We ran hybrid DFT (HSE06) on a neutral Au vacancy (next to 6 Ba and 1 Pd) in Ba6PdAu2Ag (R3) (30-atom cell, from the pure elements) (remark: doubtful: it includes the strain energy of another functional's geometry) and found that its ΔEf is 1.3 eV. We ran DFT-PBEsol on BiPu2Sb (P4/mmm) and found that its density ρ is 11.24 g cm⁻³, its average nearest-neighbor distance is 3.115 angstrom, its mean Bi–neighbor distance (6 nearest neighbors) is 3.115 angstrom and its mean Sb–neighbor distance (6 nearest neighbors) is 3.115 angstrom. When Bi incorporated on the Fe sublattice in Br4FeLi2 (Cmmm) (1 in 4) is calculated with LAK, the net spin magnetic moment per cell is 11 μ_B and the highest spin magnetic moment among all atomic sites is 3.395 μ_B. When a neutral Al vacancy in ordered Ga0.5Al0.5N (P4/nmm) (32-atom cell) is calculated with DFT (r2SCAN), the net spin magnetic moment per cell is 2.978 μ_B and the highest spin magnetic moment among all atomic sites is 0.485 μ_B.